Simulation summary

At the PBEsol level, YMoC<sub>2</sub> (space group Pnma, no. 62) (r2SCAN-relaxed structure, b < a < c) shows a Fermi velocity averaged over the Fermi surface of 3.99 ×10⁵ m/s.

According to HSE06, Lu<sub>3</sub>Ir (space group Pnma, no. 62) (geometry optimized at the r²SCAN level, axis convention c < a < b) has a Fermi velocity averaged over the Fermi surface of 3.45 ×10⁵ m/s.

According to r2SCAN + SOC, PdLaO3 (space group Pnma) (at the r2SCAN equilibrium geometry, lattice constants ordered c < a < b) has a Fermi velocity averaged over the Fermi surface of 4.23 ×10⁵ m/s.

At the PBEsol level, NaMo<sub>6</sub>Se<sub>8</sub> (space group R-3, no. 148) (r²SCAN geometry) shows a Fermi velocity averaged over the Fermi surface of 1.79 ×10⁵ m/s.

At the r2SCAN + SOC level, SrNiIn<sub>4</sub> (space group Cmcm, no. 63) (after r2SCAN structural relaxation, unit cell with a < c < b) shows a Fermi velocity averaged over the Fermi surface of 8.00 ×10⁵ m/s.

According to r2SCAN + SOC, ZrPdSi (space group Pnma) (r2SCAN structure, axes b < a < c) (remark: its Fermi surface is small, so slight doping could change this greatly) has a Fermi velocity averaged over the Fermi surface of 3.38 ×10⁵ m/s.

According to HSE06, CaNi2As2 (space group I4/mmm) (r2SCAN structure) has a Fermi velocity averaged over the Fermi surface of 7.66 ×10⁵ m/s.

According to HSE06, La<sub>4</sub>RuCd (space group F-43m, no. 216) (r²SCAN geometry) has a Fermi velocity averaged over the Fermi surface of 1.93 ×10⁵ m/s.